DFT results

double perovskite Ba2ZnUO6
functional: HSE06 hybrid DFT
computed lowest direct bandgap: 3.62 eV
computed band gap with SOC: 3.27 eV
computed minimum vertical band gap in the presence of SOC: 3.28 eV

YCrO4F (C2/m)
functional: HSE06 hybrid DFT
computed lowest direct bandgap: 3.97 eV
computed band gap with SOC: 3.78 eV